## monoclinic barium magnesium disilicate, missing Ba atom (VBa), in the growth environment that most promotes this defect
r²SCAN with HSE06 band edges results
remark: further charges may be stable
defect formation energy E^f for a mid-gap Fermi level: 1.32 eV